Simulation summary

* Ir(111) (clean surface), surface Ir atom (bonded to 9 Ir, and to O of the adsorbate; 0.1 Å above the adsorbate-free surface's top heavy atom) beside intact adsorbed EtOH, θ = 0.98 nm⁻²: PBEsol ΔSCF on r2SCAN+rVV10 geometries EB(Ir 4f7/2) (EF = 0, calibrated to one experimental line) 60.64 eV, Ir 4f7/2 CLS relative to the substrate component -0.17 eV